First-principles data

Compound, Space group, Method, Band gap Eg including spin-orbit coupling (r2SCAN) [eV]
BCsS3Tl2, "P2_1/m, no. 11", r2SCAN with spin–orbit coupling, 1.91
Ag3Br2I, "Imm2, no. 44", r2SCAN with spin–orbit coupling, 1.46
Cs2HfI5Cl, I4mm, r2SCAN with spin–orbit coupling, 2.12
magnesium sulfide (MgS), "P6_3/m, no. 176", r2SCAN with spin–orbit coupling, 4.20
Rb2Se3Zr, "Cmcm, no. 63", r2SCAN with spin–orbit coupling, 1.59
N2STe2Y4, "C2/m, no. 12", r2SCAN with spin–orbit coupling, 1.12
C6H7N3O, "C2/c, no. 15", r2SCAN with spin–orbit coupling, 3.08
FrRbH2Cl4, I422, r2SCAN with spin–orbit coupling, 5.80
Cs2GeO12Te3, "R-3m, no. 166", r2SCAN with spin–orbit coupling, 1.35
K2RbSe4Ta, "I-42m, no. 121", r2SCAN with spin–orbit coupling, 2.25
natisite-type GeLi2O5Ti, -, r2SCAN with spin–orbit coupling, 4.11
AlF5LiNa, "C2/c, no. 15", r2SCAN with spin–orbit coupling, 8.03
SrScSi4N7, P63mc, r2SCAN with spin–orbit coupling, 3.56
Na8O6Pb, "R-3, no. 148", r2SCAN with spin–orbit coupling, 1.86
La4O4Se2S, Amm2, r2SCAN with spin–orbit coupling, 1.92
AgO5TiV, "C2/c, no. 15", r2SCAN with spin–orbit coupling, 1.57
H4S5Sr3, "P-3m1, no. 164", r2SCAN with spin–orbit coupling, 3.46
AgAt4Li3, "I-42m, no. 121", r2SCAN with spin–orbit coupling, 2.08
BaCaP2Zn, "Cmc2_1, no. 36", r2SCAN with spin–orbit coupling, 0.25
Ag2AlF5, "Immm, no. 71", r2SCAN with spin–orbit coupling, 1.95
AlFrPo2, "C2/c, no. 15", r2SCAN with spin–orbit coupling, 1.56
BrI2Ir, "C2/m, no. 12", r2SCAN with spin–orbit coupling, 1.33
CuInLa2Se4, "Cmcm, no. 63", r2SCAN with spin–orbit coupling, 0.95
ordered Rb0.25Na0.5Li0.25Cl, "Cmcm, no. 63", r2SCAN with spin–orbit coupling, 5.93
Ge2SiAs3, C2/m, r2SCAN with spin–orbit coupling, 0.80
C16H9MnO6, P-1, r2SCAN with spin–orbit coupling, 2.52
C11H12N4O, "C2/c, no. 15", r2SCAN with spin–orbit coupling, 3.22
C4Mg2Na6O16S, "Fd-3, no. 203", r2SCAN with spin–orbit coupling, 5.29
C20H20AgF6N4Sb, "I-4, no. 82", r2SCAN with spin–orbit coupling, 2.86
KBi(C2O4)2·5H2O, Fdd2, r2SCAN with spin–orbit coupling, 3.10
C4H14Cl4N2Sn, "P2_1/c, no. 14", r2SCAN with spin–orbit coupling, 4.13
rubidium 2-thiobarbiturate (RbC4O2N2H3S), "C2/m, no. 12", r2SCAN with spin–orbit coupling, 3.24